Computed values

Task: estimate the r²SCAN with spin–orbit coupling result for valence-band holes in AgMg$_{2}$AlS$_{4}$ [I$\bar{4}$2m].
Answer: Seebeck coefficient at 900 K (doping 1e+18 per cm³) 816 μV/K, Seebeck coefficient at 900 K (doping 1e+19 per cm³) 618 μV/K, Seebeck coefficient at 900 K (doping 1e+20 per cm³) 420 μV/K and Seebeck coefficient at 900 K (doping 1e+21 per cm³) 222 μV/K

Task: estimate the hybrid DFT (HSE06) result for valence-band holes in PrRhGe$_{3}$ [I4mm].
Answer: Seebeck coefficient at 900 K (doping 1e+18 per cm³) 0 μV/K, Seebeck coefficient at 900 K (doping 1e+19 per cm³) 0 μV/K, Seebeck coefficient at 900 K (doping 1e+20 per cm³) 0 μV/K and Seebeck coefficient at 900 K (doping 1e+21 per cm³) 1 μV/K